Computed values

B$_2$BaO$_6$Si (R$\bar{3}$, rhombohedral) by GGA-PBEsol -> θ$_D$ from elastic constants 548.1 K
ordered Cd$_{0.6}$Hg$_{0.4}$S$_{0.2}$Te$_{0.8}$ (Imm2, orthorhombic) by rMS-RPBEl (remark: doubtful: it includes the strain energy of another functional's geometry) -> formation energy -0.36 eV atom⁻¹
Cd$_6$HfO$_8$ (Fm$\bar{3}$m, cubic) by HISS -> average electron effective mass 0.26 mₑ
CaMgTe$_2$ (R$\bar{3}$m, rhombohedral) by HSE06 -> minimum optical phonon frequency ω$_{min}$ at the Γ point (imaginary modes negative) 78.69 cm-1
Al$_2$LaRu$_2$ (I4/mmm, tetragonal) by GGA-PBEsol -> volume 18.6 Å³ per atom
Sn2TaSe4Te2 (C2/m), +0.5% biaxial strain in the (001) plane by r²SCAN+D3(BJ) (remark: without LO-TO splitting) -> top zone-centre optical mode 217 cm-1
AuBi$_3$Ca$_6$Cu$_2$ (Immm, orthorhombic) by GGA-PBEsol -> formation energy -0.59 eV atom⁻¹
CuGe$_2$PdSc (I$\bar{4}$m2, tetragonal), -2.4% equibiaxial strain in (001) by GGA-PBEsol -> minimum optical phonon frequency ω$_{min}$ at the Γ point (imaginary modes negative) 103.5 cm-1